Hf5Te4 (I4/m)
functional: HSE06
density of states within about 0.2 eV of the Fermi level: 0.393 states/eV per atom

BaPdLiGa (R3m)
functional: PBEsol
bulk modulus: 43 GPa

La₂CoIr₃B₄C₂ (C222)
functional: PBEsol
volume: 12.5 Å³/atom

TiRhPtCu (Pmmm), at 3 GPa
functional: PBEsol
calculated band gap: 0.00 eV

Ba₅In (P4/mmm), [100] axis strained uniaxially by +1%
functional: r²SCAN
density of states within about 0.2 eV of the Fermi level: 1.437 states/eV per atom
energy relative to the unstrained cell: 0.253 meV/atom
uniaxial stress, positive in tension: 0.195 GPa

Sr₂IrPt₃In₄ (P-4m2)
functional: PBEsol
volume: 22.4 Å³/atom

In₅SbSe₉ (P31m)
functional: r²SCAN+D4
calculated band gap: 0.48 eV

Cr₃NbTi₂N₆ (P3m1)
functional: PET-OMat-S (machine-learned potential)
energy of formation: -0.97 eV/atom

SnGeSeTe (R3m)
functional: rVV10
remark: without LO-TO splitting
top optical phonon: 166 cm-1

rhombohedral LaAlO3 (R-3c), +2.4% shear strain between [1-100] and [11-20]
functional: CHGNet 0.3.0 (machine-learned potential)
energy relative to the unstrained cell: 1.472 meV/atom
shear stress: 1.913 GPa

Cu₃HgZn (C2/c)
functional: PBEsol
energy of formation: 0.04 eV/atom

Sr2Nb2O7 (C2/m)
functional: PBEsol
remark: doubtful
mean electron mass: 1.96 m_e